DFT results

Q: What does HSE06 give for substitutional Sr on the Al site in wurtzite aluminum nitride [P63mc]?
A: The r_min(Sr–N), charge state q = -1 is 2.28 Å and the strontium displacement from the lattice site in the -1 charge state is 0.01 Å.